First-principles data

Calculations on an unsupported (101) thin film of I41/amd anatase TiO2 with a thickness of 6 metal-atom layers (2×1 cell, bare, doped with 1 N for O and 1 F for O per 39 Å² cell, dopants in the middle layers) with LDA on r²SCAN+rVV10 geometries (remark: not checked against measurements) yield a nitrogen dissolution energy (HF + NH3 in, H2O out) of 1.463 eV per N and a size of the change in the vacuum-level discontinuity caused by doping of 0.00 eV.

With r²SCAN on r²SCAN+rVV10 geometries, we obtain for an unsupported 6-cation-layer (010) slab cleaved from ferroelectric o-ZrO2 (Pca21) (polar axis c, 2×1 cell, bare, doped with 2 N for O and 1 O vacancy per 54 Å² cell, dopants in the second cation layer) (remark: not checked against measurements; the doped film is only metastable) a nitrogen incorporation energy with uptake of NH3 and release of H2O of 2.559 eV per N and a vacuum-level step change ΔΔE_vac (doped minus undoped, dopant side minus opposite side) of -0.27 eV.